DFT results

Compound & Space group & Case & Method & Remark & Result \\
\hline
cubic IrAl & Pm3̄m, no. 221 & unsupported (110) film with a thickness of 2.33 nm, made, thickness 11 ML, temperature 300 K, current direction [001] & PBEsol + non-self-consistent spin-orbit coupling on rescaled r2SCAN geometries & not checked against measurements & ballistic conductance per width (Fermi level shifted by -0.2 eV) 14.3 G₀/nm; ballistic conductance per width (Fermi level shifted by -0.1 eV) 13.1 G₀/nm; ballistic conductance per width (Fermi level shifted by +0.1 eV) 12.5 G₀/nm; ballistic conductance per width (Fermi level shifted by +0.2 eV) 13.5 G₀/nm \\
α-aluminium oxide & R3̄c, no. 167 & interstitial oxygen, spin magnetic moments of 1 and 0 μB in charge states -1 and -2, respectively & r²SCAN & one charge is never the lowest (negative U); such energies were too low in their lab check & vertical emission energy if radiative (electron capture at charge -1) 1.14 eV; vertical photoionization energy (electron release from charge -2) 6.37 eV; vertical emission energy if radiative (hole capture at charge -2) 0.78 eV; vertical photoionization energy (hole release from charge -1) 6.01 eV \\
am-InGaZnO₄ & - & O atom (bonded to 3 In and 1 Zn at 2.04 to 2.20 Å), melt-quench model no. 3, without defects & r²SCAN & such values missed their lab check; a learned potential made the glass & quadrupole coupling C_Q of ¹⁷O 1.67 MHz; field-gradient asymmetry η 0.85 \\
Cl:Si(111) surface & - & reaction GeH4(g) + Cl* → GeH3* + HCl(g) (exchange with a surface group; the two bonds swap partners) at a surface Si atom, simulation box cross-sectional area: 1.15 nm2 & transition-state theory on r2SCAN+rVV10 & not checked against measurements & log10 of the rate of crossing the barrier in s⁻¹ (from the gas at 1 Torr, per free site, 400 °C) -20.3; log10 of the rate of crossing the barrier in s⁻¹ (from the gas at 1 Torr, per free site, 600 °C) -14.9; log10 of the rate of crossing the barrier in s⁻¹ (from the gas at 1 Torr, per free site, 800 °C) -11.4; log10 of the rate of crossing the barrier in s⁻¹ (from the gas at 1 Torr, per free site, 1000 °C) -9.0 \\
amorphous In-Zn mixed oxide with a molar In-to-Zn ratio of 5:1 & - & O atom (bonded to 3 In and 1 Zn; 3.06 Å from the defect) at an O vacancy (charge +2; the missing O was bonded to 4 In; nearest metals In at 2.1 Å, In at 2.2 Å, In at 2.3 Å, In at 2.3 Å and In at 3.4 Å) & HSE06 on r2SCAN geometries & such values missed their lab check; a learned potential made the glass; includes a lasting rearrangement of the glass; the sign means little, as η is near 1 & quadrupole coupling C_Q of ¹⁷O -2.71 MHz \\
polar orthorhombic (Pca21) HfO₂ & - & pinned to the (011) surface mesh of the polar phase at 0% biaxial strain, own lowest-energy film orientation & r2SCAN+rVV10 & - & effective coordination number of Hf 6.8; mean bond length of Hf 2.132 Å; effective coordination number of O 3.4; mean bond length of O 2.131 Å \\
gas-phase dissociative electron attachment e⁻ + PH2(SiMe3) → PH2 + SiMe3⁻ & - & - & r2SCAN-D4//ωB97X-D3(BJ) & not checked against measurements & thermochemical threshold energy at 0 K 2.33 eV \\
amorphous In-Zn mixed oxide with a molar In-to-Zn ratio of 1:1 & - & O atom (bonded to 3 In and 1 Zn; 3.84 Å from the defect) at an O vacancy holding one H (charge +1; as H on metal; the missing O was bonded to 4 In; nearest metals In at 2.1 Å, In at 2.2 Å, In at 2.8 Å, Zn at 3.2 Å and In at 3.2 Å) & r²SCAN & such values missed their lab check; a learned potential made the glass; includes a lasting rearrangement of the glass & quadrupole coupling C_Q of ¹⁷O -3.16 MHz; field-gradient asymmetry η 0.74 \\
O_i at the (101) twin boundary in NiSi (MnP structure) & - & with 0.99 solute atoms per square nanometre & PBEsol + Landauer transport & the same calculation in r2SCAN missed its lab check on pure metals' clean boundaries; a lower structure may exist; may not be converged & specific resistance added to the clean boundary's 0.33 fΩ m²; specific resistance 1.93 fΩ m²; mean electron reflection probability 55.0 %; Landauer conductance per area 0.2846 ×10¹⁵ S/m² \\
HCN* → CN* + H* step on the Al-terminated γ-TiAl(110) slab & - & - & harmonic transition-state theory on rev-vdW-DF2 & this method missed its lab check on barriers & log10 of the forward rate constant in s⁻¹ (200 °C) 3.8; log10 of the forward rate constant in s⁻¹ (300 °C) 5.5; log10 of the forward rate constant in s⁻¹ (400 °C) 6.7; log10 of the backward rate constant in s⁻¹ (300 °C, per site at unit coverages) 5.1; log10 of the reaction probability per collision from the gas (300 °C) 0.0 \\
Si–C bond cleavage by HF in the low-k organosilicate cluster model Si(CH₃)₂(OH)-CH₃ in aqueous solution & - & 3 extra explicit H2O, [etchant] = 1 M, direct, adduct-free alternative to the lowest pathway found & LC-ωPBE-D3(BJ)/SMD//B3LYP-D4 & this method missed its lab check & Gibbs energy barrier at 25 °C (largest rise from the reactants or any minimum reached first) 183.5 kJ/mol \\
InF3(01-12) & - & reaction In* + 3 F* + 3 SiI4(g) → In vacancy + InI3(g) + 3 SiFI3(g) at a top In atom (originally bonded to 6 F), 1.17 nm² cell & RPBE//r2SCAN+rVV10 & r2SCAN+rVV10 missed its lab check on which materials etch & overall reaction energy per atom removed -0.79 eV \\
bare W(110) surface & - & reaction Ru(EtCp)2 → Ru(EtCp)* + EtCp* (Ru(EtCp)2 = bis(ethylcyclopentadienyl)ruthenium) at a full inhibitor layer of bis(dimethylamino)dimethylsilane (bound by SiMe2(NMe2)2 → SiC4H12N* + C2H6N*; 1.3 per nm²), 1.48 nm² of surface per supercell & optB88-vdW//r2SCAN+rVV10 & not checked against measurements; from a constrained structure, not a true saddle; the inhibitors move aside, over an unknown barrier & transition-state energy (relative to the separated reactants) 1.86 eV; activation barrier (from the adsorbed state) 2.76 eV; shift of the transition-state energy by the inhibitor (inhibited less uninhibited surface, each at its best site) 4.62 eV \\
hexagonal Laves phase ScRu₂ & - & r2SCAN-relaxed structure & r2SCAN + SOC + Boltzmann transport with a constant mean free path & not checked against measurements & transverse orbital magnetoresistance Δρ/ρ (averaged over three axes, with field times mean free path at 100 T nm) 1.5 %; transverse orbital magnetoresistance Δρ/ρ (averaged over three axes, with field times mean free path at 1000 T nm) 49 %; longitudinal orbital magnetoresistance Δρ/ρ (averaged over three axes, with field times mean free path at 100 T nm) 0.61 %; longitudinal orbital magnetoresistance Δρ/ρ (averaged over three axes, with field times mean free path at 1000 T nm) 15 % \\
reaction 2 RuCl4(g) + 17 SiH2Cl2(g) → Ru2Si3(s) + 14 SiHCl3(g) + 10 H2(g) & - & - & ωB97M(2) with measured sublimation enthalpies and rev-vdW-DF2's formation energy of the solid & the same calculation in ωB97M-V missed its lab check & reaction enthalpy at 298 K -15.63 eV \\
amorphous indium gallium zinc oxide with an atomic ratio of In:Ga:Zn = 1:1:4 & - & O atom (bonded to 1 In and 3 Zn; 2.28 Å from the defect) at interstitial H (charge +1; as a hydroxyl; nearest metals In at 2.5 Å, Zn at 2.5 Å, Zn at 2.5 Å, Zn at 2.7 Å and In at 2.8 Å) & LAK on r2SCAN geometries & such values missed their lab check; a learned potential made the glass; includes a lasting rearrangement of the glass & quadrupole coupling C_Q of ¹⁷O 3.14 MHz \\
gas-phase oxidative addition Ru(chd)(CO)2 + HCl → RuH(chd)Cl(CO)2 & - & chd: 1,3-cyclohexadiene & ωB97M-V//ωB97X-D3(BJ) & this method missed its lab check on activation energies; part of the path wasn't followed, so the barrier may be higher; a lower saddle may exist & transition-state enthalpy at 298 K (relative to the separated reactants, singlet path, step 2 of 2) -25.0 kJ/mol \\
initially bare wurtzite ZnO(10-10), after replacing 3.0 O per nm² by 2 Cl each & - & reaction O(surface) + 2 HCl(g) → 2 Cl(surface) + H2O(g), 1.34 nm² cell & r2SCAN+rVV10 & not checked against measurements; a rebuilt layer, which a real surface needn't reach & mean reaction energy (from zero up to this coverage) -2.59 eV; mean reaction energy (from 1.5 per nm² up to this coverage) -2.67 eV \\
elementary step cyclo[CH(SiCl₂)CHCHCHCH]_ads → cyclo[CH(SiCl)CHCHCHCH]_ads + Cl_ads at the Si-terminated NbSi₂(101̄2) surface & - & - & RPBE//rev-vdW-DF2 & - & activation barrier from the adsorbed reactant 0.15 eV \\
gas-phase reaction Hf(NMe2)3(NEt2) → Hf(NMe2)3 + NEt2 & - & - & a collision-limit estimate on CCSD(T)//PBE0-D3(BJ) & not checked against measurements & log10 of an upper bound on the high-pressure rate constant in s⁻¹ (200 °C) -24.0; log10 of an upper bound on the high-pressure rate constant in s⁻¹ (300 °C) -16.3; log10 of an upper bound on the high-pressure rate constant in s⁻¹ (400 °C) -10.9 \\
gaseous SnH(NH2)2 & - & name: diamidohydridotin & binary-encounter-Bethe (BEB) theory on Hartree-Fock orbitals with an ωB97M-V threshold & not checked against measurements & total electron-impact ionization cross section at 50 eV 9.24 Å²; total electron-impact ionization cross section at 70 eV 9.56 Å²; total electron-impact ionization cross section at 100 eV 9.13 Å²; total electron-impact ionization cross section at 200 eV 7.07 Å²; total electron-impact ionization cross section at 500 eV 4.07 Å²; total electron-impact ionization cross section at 1000 eV 2.45 Å² \\
Mo(OH)Cl₄ surface species on tetragonal MoSi₂(110) with Mo and Si in the outermost layer & - & - & rev-vdW-DF2 & - & shortest bond from adsorbate Mo to surface Si 2.52 Å; shortest bond from adsorbate Mo to surface Mo 3.00 Å; shortest bond from adsorbate Cl to surface Si 2.69 Å; shortest bond from adsorbate Cl to surface Mo 2.47 Å; shortest bond from adsorbate O to surface Mo 2.09 Å; longest Mo-Cl bond length within the adsorbate 2.55 Å \\
PO* + * → O* + P* on Co(0001), with * a surface site & - & - & harmonic transition-state theory on RPBE//rev-vdW-DF2 & - & log10 of the forward rate constant in s⁻¹ (200 °C) 3.1; log10 of the forward rate constant in s⁻¹ (300 °C) 4.7; log10 of the forward rate constant in s⁻¹ (400 °C) 5.9; log10 of the backward rate constant in s⁻¹ (300 °C, per site at unit coverages) 5.3 \\
CH₃NC(CH₃)(O)NCH₃* decomposition to Me-amd* and O* over Ir(111) & - & Me-amd: N,N'-dimethylacetamidinate & rev-vdW-DF2 & not checked against measurements & reaction energy (each species adsorbed separately) -0.91 eV \\